Calculated properties

At the DD-r2SCAN level, N(O) in HZO (Pc, no. 7) (O site, CN = 2 Hf + 2 Zr, ⟨d⟩ = 2.19 Å, M = 1 μB (q = 0) and 0 μB (q = -1), metastable geometry for q = 0) (remark: one charge is never the lowest (negative U); the host also self-traps holes; such values missed their lab check) shows a photoluminescence linewidth at 0 K for recombination of a valence-band hole with the defect in charge state -1 of 0.51 eV.
According to DD-r2SCAN, the H(i)–Mg(Si) center in 4H-silicon carbide (P63mc, no. 186) (quasi-cubic (k) Si site, total magnetic moment 2 μB for q = +1 and 1 μB for q = 0, metastable configuration for q = +1) (remark: such values missed their lab check) has a luminescence band width at 0 K for capture of an electron by the defect with charge +1 of 0.32 eV.